Calculated properties

| Formula | Symmetry | System | Method | Remark | Result |
|---|---|---|---|---|---|
| FePtCu2 | P4mm | (110) slab, 7.6 Å film | PBEsol | - | density of states within about 0.2 eV of the Fermi level 0.714 states/eV per atom; spin polarisation near the Fermi level -45.04 %; largest spin moment on one atom 2.999 μB |
| Mn2ZrGe2 | - | slab cut parallel to the (100) plane, about 8 Å thick (on the ordered crystal's own axes), with Ni for the outermost Mn | PBEsol | - | density of states within about 0.2 eV of the Fermi level 0.947 states/eV per atom; spin polarisation near the Fermi level 2.99 %; largest spin moment on one atom 2.037 μB |
| CaMg3Zn | P2_1/m | (001) slab, 7.8 Å film | HSE06 | doubtful | density of states within about 0.2 eV of the Fermi level 0.418 states/eV per atom |
| Hf2GeN | P6_3/mmc | (11-20) slab, 8.0 Å film | BEEF-vdW | - | density of states within about 0.2 eV of the Fermi level 0.466 states/eV per atom |
| Sc5Co | C2/m | (100) surface, 20.3 Å film | WC | - | density of states within about 0.2 eV of the Fermi level 1.415 states/eV per atom |
| LaYGe3 | Cmcm | (001) slab, 4.0 Å film | PBEsol | - | density of states within about 0.2 eV of the Fermi level 0.693 states/eV per atom |
| Y2RuIn3 | P63/mmc | (10-10) surface, 15.0 Å film | HSE06 | - | density of states within about 0.2 eV of the Fermi level 0.499 states/eV per atom |
| NbSn2 | I4/mmm | - | r2SCAN | - | density of states within about 0.2 eV of the Fermi level 0.366 states/eV per atom; mean Fermi velocity 6.205 10⁵ m/s |
| YPdAuIn | F-43m | (110) surface, 9.6 Å film | rev-vdW-DF2 | - | density of states within about 0.2 eV of the Fermi level 0.623 states/eV per atom |
| Zr8Cu | I4/mmm | (100) slab, 18.9 Å film | LDA | - | density of states within about 0.2 eV of the Fermi level 1.321 states/eV per atom |
| V2CuGa | P2_1/m | (001) slab, 8.3 Å film | LDA | - | density of states within about 0.2 eV of the Fermi level 0.822 states/eV per atom |
| Hf4InC2Sb | P-6m2 | (11-20) slab, 5.0 Å film | r2SCAN | - | density of states within about 0.2 eV of the Fermi level 0.488 states/eV per atom |
| BaFeP | P4/nmm | - | r2SCAN | - | density of states within about 0.2 eV of the Fermi level 0.711 states/eV per atom |
| MgTaNi2 | P4/mmm | (110) slab, 4.3 Å film | PBEsol | - | density of states within about 0.2 eV of the Fermi level 0.785 states/eV per atom |
| MgTi2Nb | P4/mmm | (110) slab, 7.0 Å film | HSE06 | - | density of states within about 0.2 eV of the Fermi level 1.083 states/eV per atom |
| BaPdP | I41md | - | r2SCAN | - | density of states within about 0.2 eV of the Fermi level 0.572 states/eV per atom |
| YSc2Ir3 | P4/mmm | (110) surface, 9.1 Å film | r2SCAN | - | density of states within about 0.2 eV of the Fermi level 0.518 states/eV per atom |
| L12 TbTl3 | - | (111) slab, 5.4 Å film | LDA+U | not the ground state; doubtful: the cells may be in different spin or electronic states, so their differences needn't come from the stated change | density of states within about 0.2 eV of the Fermi level 0.823 states/eV per atom; spin polarisation near the Fermi level 21.42 %; largest spin moment on one atom 6.031 μB |
| Ti2RuAl3 | P6_3/mmc | (10-10) slab, 4.4 Å film | r2SCAN | - | density of states within about 0.2 eV of the Fermi level 1.217 states/eV per atom |
| BaZn2Al | R-3m | (11-20) slab, 8.8 Å film | r2SCAN | - | density of states within about 0.2 eV of the Fermi level 0.649 states/eV per atom |
| Sr2O5I | C2 | - | PBEsol | - | density of states within about 0.2 eV of the Fermi level 0.401 states/eV per atom |
| Co2Pt3Cu | P4/mmm | - | HSE06 | - | density of states within about 0.2 eV of the Fermi level 0.402 states/eV per atom; spin polarisation near the Fermi level -40.59 %; largest spin moment on one atom 2.403 μB |
| YMnAu4 | P4/mmm | (110) surface, 10.0 Å film | PBEsol | - | density of states within about 0.2 eV of the Fermi level 0.506 states/eV per atom; spin polarisation near the Fermi level -23.48 %; largest spin moment on one atom 4.065 μB |
| In3Ga2Te3Se2 | I4/mmm | (100) slab, 8.3 Å film | LDA | - | density of states within about 0.2 eV of the Fermi level 0.150 states/eV per atom |